Task: estimate the r2SCAN+rVV10 result for Rb6OsP4 (P6_3mc).
Answer: mean Bader atomic volume of rubidium 32.4 Å3, mean Bader atomic volume of osmium 21.4 Å3 and mean Bader atomic volume of phosphorus 40.3 Å3

Task: estimate the r2SCAN result for Li7Sr2CuN4 (Imm2).
Answer: mean Bader atomic volume of lithium 3.5 Å3, mean Bader atomic volume of strontium 20.2 Å3, mean Bader atomic volume of copper 21.6 Å3 and mean Bader atomic volume of nitrogen 26.2 Å3

Q: What does r2SCAN give for ScZr2In (Cmcm)?
A: The mean Bader atomic volume of scandium is 13.5 Å3, the mean Bader atomic volume of zirconium is 22.9 Å3 and the mean Bader atomic volume of indium is 31.0 Å3.

Q: What does r2SCAN give for palladium(II) fluoride (PdF2) (P3_121)?
A: The mean Bader atomic volume of palladium is 19.7 Å3 and the mean Bader atomic volume of fluorine is 12.8 Å3.

Q: What does r2SCAN give for Pt2InSi2 (C2/m)?
A: The mean Bader atomic volume of platinum is 21.4 Å3, the mean Bader atomic volume of indium is 17.5 Å3 and the mean Bader atomic volume of silicon is 12.7 Å3.

Task: estimate the r2SCAN result for FeNi3Pt (P-1).
Answer: mean Bader atomic volume of iron 10.2 Å3, mean Bader atomic volume of nickel 10.8 Å3 and mean Bader atomic volume of platinum 16.9 Å3

Task: estimate the r2SCAN+rVV10 result for Rb2PdIBr3 (Amm2).
Answer: mean Bader atomic volume of rubidium 28.0 Å3, mean Bader atomic volume of palladium 24.8 Å3, mean Bader atomic volume of iodine 48.7 Å3 and mean Bader atomic volume of bromine 38.4 Å3

Task: estimate the r2SCAN result for NiPtCuSn (F-43m).
Answer: mean Bader atomic volume of nickel 12.3 Å3, mean Bader atomic volume of platinum 19.2 Å3, mean Bader atomic volume of copper 11.3 Å3 and mean Bader atomic volume of tin 14.9 Å3

Q: What does r2SCAN give for Ca2LaPtO6 (P21/c)?
A: The mean Bader atomic volume of calcium is 12.2 Å3, the mean Bader atomic volume of lanthanum is 18.0 Å3, the mean Bader atomic volume of platinum is 11.8 Å3 and the mean Bader atomic volume of oxygen is 13.8 Å3.

Task: estimate the r2SCAN result for Fr2KGdF6 (P-1).
Answer: mean Bader atomic volume of francium 40.6 Å3, mean Bader atomic volume of potassium 18.4 Å3, mean Bader atomic volume of gadolinium 14.3 Å3 and mean Bader atomic volume of fluorine 17.6 Å3

Q: What does r2SCAN give for Tm (Fm-3m)?
A: The mean Bader atomic volume of thulium is 29.7 Å3.

Q: What does r2SCAN+rVV10 give for Ba2Pd2Bi (C2/c)?
A: The mean Bader atomic volume of barium is 26.9 Å3, the mean Bader atomic volume of palladium is 25.9 Å3 and the mean Bader atomic volume of bismuth is 34.9 Å3.